Calculated properties

Crystal & Symmetry & Case & Functional & Remark & Result \\
\hline
Al3Ti & I4/mmm & free-standing 0.23 nm thick (112) film, D022 structure, 1 atomic layer, 300 K, current along [1-10] & PBEsol on rescaled r2SCAN geometries & not checked against measurements & width-normalized ballistic conductance 2.66 G₀/nm; ballistic conductance per unit cross-sectional area 0.904 ×10¹⁵ S/m²; specific ballistic conductance (G/A) divided by its bulk value 1.85; ratio of electrical conductivity to that of the bulk for a common constant relaxation time 1.88; majority-spin fraction of the ballistic conductance 42 % \\
interstitial H near the interface of monoclinic ZrO2(001) on amorphous SiO2 & - & 4.7 Å into the monoclinic ZrO2 from interface 1, bonded to 1 O at charge +1, bonded to 3 Zr at charge -1 & HSE06 hybrid DFT & one site in one model; a metastable level; the H stays a proton, with its electrons on the stack's own atoms; this method missed its lab check & trap energy ET − EV for the 0/-1 transition, with respect to the a-SiO2 valence band 3.58 eV; trap level (0/-1) below EC of a-SiO2 3.89 eV \\
amorphous Ga2O3 & - & hydroxyl's O at interstitial H (charge +1) & LAK ΔSCF on r2SCAN geometries & a learned potential made the glass; some sites include a lasting rearrangement of the glass & 1σ spread of the O 1s core-level binding-energy shift over 16 sites 0.37 eV \\
C-type Y2O3 & - & Y monovacancy, charge +1, spin 1, on the Y site with 6 O at a mean 2.28 Å, about C1 symmetry, nucleus: Y with 6 O at 2.21 to 2.33 Å, 2.28 Å from the atom with the most spin & HSE06 hybrid DFT & the state is in doubt; the isotropic part lacks core polarization & smallest-magnitude principal value of the ⁸⁹Y hyperfine tensor 3.13 MHz; ⁸⁹Y hyperfine A-tensor eigenvalue of second-largest magnitude 3.21 MHz; ⁸⁹Y principal hyperfine coupling constant (largest in magnitude) 3.56 MHz \\
otherwise unpassivated Si(001)-(2×1) with Ge in the topmost layer & - & reaction C2H5* → H* + C2H4(g) (β-hydride elimination; the group's β H atom goes to a surface Ge atom that is two bonds from its site) at the two atoms of one dimer (Ge-C2H5 and Ge-H), 2.36 nm² cell & HSE06-D3(BJ)//r2SCAN+rVV10 & not checked against measurements; a spin crossing wasn't calculated; a state with two lone dangling bonds may have a lower, spin-polarized form & activation energy Ea 1.98 eV; reverse barrier from the adsorbed products 0.54 eV \\
Si-N bond breaking in silicon nitride (modeled by the cluster Si(NH2)3-NHSiH3) by H2O with assistance from 1,2-ethanediamine in aqueous solution & - & 3 further explicit waters, etchant at 1 mol/L, associative path & PBE0-D3(BJ)/SMD//B3LYP-D4 & this method missed its lab check & free energy of adduct intermediate IM3 with respect to the isolated reactants at 25 °C -4.9 kJ/mol; Gibbs free energy of the fourth transition state (H transfer) relative to the separated reactants at 25 °C 53.2 kJ/mol; Gibbs free energy of the fourth intermediate (adduct) relative to the separated reactants at 25 °C 47.0 kJ/mol; relative free energy ΔG of the adduct IM5 at 25 °C (separated reactants taken as zero) 24.5 kJ/mol; ΔG(TS6, Si–N cleavage) vs. separated reactants at 25 °C 36.1 kJ/mol; free energy of the product complex with respect to the isolated reactants at 25 °C -18.2 kJ/mol \\
ordered Hf0.5Zr0.5O2 & Pc & substitutional C impurity at the O site adjacent to H in an interstitial position, polar orthorhombic phase, Hf and Zr in alternate (001) planes, charge 0, spin 1/2, on the O site with 2 Hf and 1 Zr at a mean 2.11 Å, about C1 symmetry, nucleus: O with 2 Hf at 2.05 to 2.16 Å and 1 Zr at 2.15 Å, 2.83 Å from the atom with the most spin & r2SCAN on HSE06 geometries & this charge is never the stable one & e²qQ/h for ¹⁷O 1.51 MHz; N↑ − N↓ in the atom's Voronoi cell 0.022 electrons \\
bulk Si (Fd-3m) containing Te_Si defects at a site fraction of 1.56% (7.7×10²⁰ cm⁻³) & - & periodic array of neutral dopants, at the undoped r2SCAN lattice, no spin-orbit coupling & TASK on r2SCAN geometries & not checked against measurements & change in energy on doping of the lowest level arising from the conduction band edge splitting -0.222 eV; Bloch spectral weight of the lowest-lying level of the split CB edge 74 %; doping-induced shift of the second-lowest level of the split conduction band edge -0.029 eV; spectral weight of the second-lowest level formed by splitting of the conduction band edge Ec 9 %; doping-induced shift of the third-lowest sublevel of the split conduction band edge 0.317 eV; spectral weight of the third-lowest level into which the conduction band edge splits 13 % \\
isolated system of one neutral bromine atom and one neutral krypton atom & - & lowest electronic state found, relative to the separate atoms & scalar-relativistic CCSD(T) & not checked against measurements & two-body interaction energy at 1.2 Å separation 78.80 eV; two-body interaction energy at 1.3 Å separation 53.97 eV; two-body interaction energy at 1.4 Å separation 37.38 eV; two-body interaction energy at 1.5 Å separation 26.37 eV; two-body interaction energy at 1.6 Å separation 19.11 eV; two-body interaction energy at 1.8 Å separation 9.822 eV \\
formation of neutral [MnCl(OH)(H2O)4] and H⁺ from the [MnCl(H2O)5]⁺ cation in water & - & - & r2SCAN-D4/SMD//B3LYP-D4 with 12 explicit outer waters & the same calculation in ωB97M-V/SMD missed its lab check; the method's mean absolute error on like measurements is 2.6 log units & acid ionization constant (pK_a) at 25 °C 7.4 \\
amorphous InGaZnO4 with 6.9 OH per nm² & - & surface O atom (bonded to Zn, and to W of the adsorbate; 0.3 Å below the adsorbate-free surface's top heavy atom) beside intact adsorbed WF6, coverage 0.86 per nm² & PBEsol ΔSCF on r2SCAN+rVV10 geometries & its lab check passed, but had no case like this; one small patch, and a learned potential made the glass; the surface is metastable, as it has a lower form; a bond of the surface opens & O 1s core-electron binding energy (CEBE) from the adsorbate-free substrate's vacuum level on a scale anchored to one measured line 536.26 eV; O 1s CLS relative to the substrate component 1.61 eV \\
cleavage of the MoBr(CO)–Br bond in gas-phase MoBr2(CO) & - & - & CCSD(T)//ωB97X-D3(BJ) & not checked against measurements & bond dissociation energy at 0 K 2.93 eV \\
Cu(hfac)2 adsorbed on Cu(111) & - & hfac: hexafluoroacetylacetonate & rev-vdW-DF2 & this method missed its lab check on binding energies & G_ads (harmonic), 10 Pa, 200 °C -0.31 eV; G_ads (harmonic), 10 Pa, 300 °C -0.03 eV; G_ads (harmonic), 10 Pa, 400 °C 0.24 eV \\
surface step H2O* + I* → HI* + OH* on the Al/Co-terminated (110) face of CoAl & - & - & RPBE//rev-vdW-DF2 & not checked against measurements & reaction energy for separately adsorbed reactants and products 1.33 eV \\
the gas-phase dissociative electron attachment e⁻ + 4-CF3C6H4NH2 → C7H4F3 (SMILES FC(F)(F)c1cc[c]cc1) + NH2⁻ & - & parent molecule: 4-(trifluoromethyl)aniline & PBE0-D3(BJ)//ωB97X-D3(BJ) & not checked against measurements & 0 K thermochemical limit for the reaction 3.98 eV \\
AlIr & Pm-3m & suspended 0.83 nm diameter [100]-oriented nanowire, 12 atoms per repeat, as Al6Ir6, 300 K, current along the wire & RPBE on rescaled r2SCAN geometries & not checked against measurements & ballistic conductance Gb with EF shifted by -0.2 eV 6.07 G₀; ballistic conductance Gb with EF shifted by -0.1 eV 6.74 G₀; ballistic conductance Gb with EF shifted by +0.1 eV 6.23 G₀; ballistic conductance Gb with EF shifted by +0.2 eV 5.67 G₀ \\
w-AlN:La with La at 16.7% of cation sites & - & stress-free, one quasi-random Al40La8N48 cell, uniform polarization reversal through the layered hexagonal structure & DFT (PBEsol) & not checked against measurements & energy barrier for polarization reversal 277.6 meV per formula unit; energy of the switched state relative to the initial state, with the dopant sites unchanged 10.5 meV per formula unit; switched charge density along c divided by two (Ps) 121.1 μC/cm² \\
amorphous Ta2O5 with 4.7 OH per nm² & - & reaction HfCp2Me2 → Hf(C5H5)2Me* + Me* (HfCp2Me2 = bis(cyclopentadienyl)dimethylhafnium), 1.27 nm² cell & r2SCAN+rVV10 & one patch of a glass that a learned potential made; the slab has a lower form & newly formed Hf-O bond length in the product 2.08 angstrom; newly formed C-Ta bond length in the product 2.18 angstrom \\
amorphous gallium zinc oxide with an atomic Ga:Zn ratio of 2:1 & - & O atom (bonded to 1 Ga and 3 Zn; 3.19 Å from the defect) at an O vacancy holding one H (charge -1; as H on metal; the missing O was bonded to 2 Ga and 2 Zn; nearest metals Ga at 1.1 Å, Ga at 1.7 Å, Zn at 2.5 Å, Ga at 3.2 Å and Zn at 3.4 Å) & LAK on r2SCAN geometries & such values missed their lab check; a learned potential made the glass; metals trap two of the electrons, and in HSE06 such forms are almost never as stable as charge +1; includes a lasting rearrangement of the glass & ¹⁷O C_Q 3.61 MHz \\
AlN(0001), with NH2 on three in four of the top Al atoms and NH3 on the rest & - & reacted hexafluoroacetylacetone (enol) (split into C5HF6O2 (with no bond to the surface) and H (on N)), coverage 1.00 per nm² & r2SCAN on r2SCAN+rVV10 geometries & the slab has an unscreened polarization field; other products may be lower & adsorbate-induced vacuum level shift relative to the adsorbate-free surface 1.71 eV \\
gas-phase ion-pair formation e⁻ + MoO2(Me-amd)2 → MoO(Me-amd)2⁺ + O⁻ + e⁻ & - & Me-amd: N,N'-dimethylacetamidinato & B2GP-PLYP-D3(BJ)//ωB97X-D3(BJ) & not checked against measurements & 0 K thermochemical limit for the reaction 9.54 eV \\
pristine bixbyite In2O3(111) surface & - & top In atom (originally bonded to 5 O) carrying 2 CH3COO (the surface has 2 H on its O atoms), 1.78 nm² cell & r2SCAN+rVV10 & a state may be metastable & Bader net atomic charge (NAC) of In 2.00 e; total Bader charge on the ligands -1.47 e; outward relaxation of the In atom 0.15 angstrom; shortest indium–surface bond length 2.08 angstrom; number of bonds still linking the In atom to the surface 5 \\
gas-phase dissociative ionization e⁻ + SiF3(acac) → SiF3⁺ + acac + 2 e⁻ & - & acac: acetylacetonato & r2SCAN-D4//ωB97X-D3(BJ) & not checked against measurements & 0 K thermochemical limit for the reaction 13.84 eV \\
the gas-phase dissociative electron attachment e⁻ + SnMe(CF3) → SnMe⁻ + CF3 & - & - & B2GP-PLYP-D3(BJ)//ωB97X-D3(BJ) & not checked against measurements & 0 K thermochemical limit for the reaction 1.59 eV \\